DFT results

When a rhombohedral CuGaO<sub>2</sub> (11-20)/hexagonal WSe<sub>2</sub> (0001) stack is calculated with r2SCAN+rVV10 with HSE06 band edges, the valence-band edge of CuGaO<sub>2</sub> above that of WSe<sub>2</sub> is -0.117 eV and the conduction-band edge of CuGaO<sub>2</sub> above that of WSe<sub>2</sub> is 0.908 eV.
We ran r2SCAN+rVV10 with HSE06 band edges on a hexagonal PbI<sub>2</sub> (0001) [4H polytype]/orthorhombic Sb<sub>2</sub>S<sub>3</sub> (100) stack and found that its valence-band edge of PbI<sub>2</sub> above that of Sb<sub>2</sub>S<sub>3</sub> is -0.738 eV and its conduction-band edge of PbI<sub>2</sub> above that of Sb<sub>2</sub>S<sub>3</sub> is -0.324 eV.
We ran r2SCAN+rVV10 with HSE06 band edges on F-43m GaP(111)B on P-3m1 SnS2(0001) and found that its valence-band edge of GaP above that of SnS<sub>2</sub> is 1.60 eV and its conduction-band edge of GaP above that of SnS<sub>2</sub> is 1.53 eV.
When a hexagonal CdSe (10-10)/orthorhombic Ag<sub>2</sub>O<sub>3</sub> (110) stack is calculated with r2SCAN+rVV10 with HSE06 band edges, the valence-band edge of CdSe above that of Ag<sub>2</sub>O<sub>3</sub> is 0.879 eV and the conduction-band edge of CdSe above that of Ag<sub>2</sub>O<sub>3</sub> is 0.636 eV.
We ran r2SCAN+rVV10 with HSE06 band edges on F-43m BAs(110) on P63mc CdSe(11-20) and found that its valence-band edge of BAs above that of CdSe is 0.191 eV and its conduction-band edge of BAs above that of CdSe is 0.488 eV.
We ran r2SCAN+rVV10 with HSE06 band edges on Cmc21 K2Se3(010) on Cmce Bi2TeO6(010) and found that its valence-band edge of K<sub>2</sub>Se<sub>3</sub> above that of Bi<sub>2</sub>TeO<sub>6</sub> is 1.44 eV and its conduction-band edge of K<sub>2</sub>Se<sub>3</sub> above that of Bi<sub>2</sub>TeO<sub>6</sub> is -0.0448 eV.
When a rhombohedral InF<sub>3</sub> (10-14)/bixbyite Dy<sub>2</sub>O<sub>3</sub> (110) stack is calculated with r2SCAN+rVV10 with HSE06 band edges (remark: 4f levels left out), the valence-band edge of InF<sub>3</sub> above that of Dy<sub>2</sub>O<sub>3</sub> is -2.89 eV and the conduction-band edge of InF<sub>3</sub> above that of Dy<sub>2</sub>O<sub>3</sub> is -1.95 eV.
When an orthorhombic CaZrO<sub>3</sub> (010)/tetragonal CuGaS<sub>2</sub> (101) stack is calculated with r2SCAN+rVV10 with HSE06 band edges, the valence-band edge of CaZrO<sub>3</sub> above that of CuGaS<sub>2</sub> is -1.65 eV and the conduction-band edge of CaZrO<sub>3</sub> above that of CuGaS<sub>2</sub> is 1.79 eV.
We ran r2SCAN+rVV10 with HSE06 band edges on a trirutile MgSb<sub>2</sub>O<sub>6</sub> (001)/tetragonal Ba<sub>4</sub>As<sub>2</sub>O (001) stack and found that its valence-band edge of MgSb<sub>2</sub>O<sub>6</sub> above that of Ba<sub>4</sub>As<sub>2</sub>O is -3.29 eV and its conduction-band edge of MgSb<sub>2</sub>O<sub>6</sub> above that of Ba<sub>4</sub>As<sub>2</sub>O is -1.15 eV.
We ran r2SCAN+rVV10 with HSE06 band edges on a monoclinic As<sub>2</sub>Se<sub>3</sub> (010)/orthorhombic Au<sub>2</sub>O<sub>3</sub> (110) stack and found that its valence-band edge of As<sub>2</sub>Se<sub>3</sub> above that of Au<sub>2</sub>O<sub>3</sub> is 0.749 eV and its conduction-band edge of As<sub>2</sub>Se<sub>3</sub> above that of Au<sub>2</sub>O<sub>3</sub> is 0.213 eV.
When C2/m As2Te3(100) on P63mc PbI2(0001) [4H polytype] is calculated with r2SCAN+rVV10 with HSE06 band edges, the valence-band edge of As<sub>2</sub>Te<sub>3</sub> above that of PbI<sub>2</sub> is 1.67 eV and the conduction-band edge of As<sub>2</sub>Te<sub>3</sub> above that of PbI<sub>2</sub> is 0.136 eV.
We ran r2SCAN+rVV10 with HSE06 band edges on a cubic KBr (100)/orthorhombic GeS (100) stack and found that its valence-band edge of KBr above that of GeS is -1.79 eV and its conduction-band edge of KBr above that of GeS is 2.04 eV.
When a quartz-type AlAsO<sub>4</sub> (0001)/cubic Si (111) stack is calculated with r2SCAN+rVV10 with HSE06 band edges, the valence-band edge of AlAsO<sub>4</sub> above that of Si is -5.08 eV and the conduction-band edge of AlAsO<sub>4</sub> above that of Si is 0.0325 eV.
When a cubic ZnS (110)/orthorhombic Si<sub>2</sub>N<sub>2</sub>O (110) stack is calculated with r2SCAN+rVV10 with HSE06 band edges, the valence-band edge of ZnS above that of Si<sub>2</sub>N<sub>2</sub>O is 0.264 eV and the conduction-band edge of ZnS above that of Si<sub>2</sub>N<sub>2</sub>O is -2.98 eV.
We ran r2SCAN+rVV10 with HSE06 band edges on a hexagonal K<sub>3</sub>Sb (0001)/cubic Si (110) stack, fit 3 and found that its valence-band edge of K<sub>3</sub>Sb above that of Si is -0.0592 eV and its conduction-band edge of K<sub>3</sub>Sb above that of Si is -0.306 eV.
We ran r2SCAN+rVV10 with HSE06 band edges on an orthorhombic SrGd<sub>2</sub>O<sub>4</sub> (001)/cubic KCl (100) stack (remark: 4f levels left out) and found that its valence-band edge of SrGd<sub>2</sub>O<sub>4</sub> above that of KCl is 1.50 eV and its conduction-band edge of SrGd<sub>2</sub>O<sub>4</sub> above that of KCl is -0.00889 eV.